First-principles data

| compound | space group | method | result |
|---|---|---|---|
| monoclinic K2LaBiS4 | P2/m | r2SCAN+rVV10 | mean atomic volume 27.7 Å³ per atom |
| LaRuGa6 | P4/mmm | r2SCAN | reflectance dip wavelength 430 nm; reflectivity at the dip wavelength 50 % |